| Formula | Case | Functional | Remark | Equivalent sphere diameter above which it is more stable than the β (C2/m) phase (at that phase's density) [nm] |
|---|---|---|---|---|
| Wulff-shaped particle of α (corundum, R-3c) Ga2O3 | Δμ(H2O) of -1.0 eV w.r.t. an isolated water molecule at 0 K, bulk and surface contributions only | LDA on r2SCAN+rVV10 geometries | the same calculation in r2SCAN+rVV10 missed its lab check; probably wrong, as the bulk phases come out in the wrong order | 8.2 |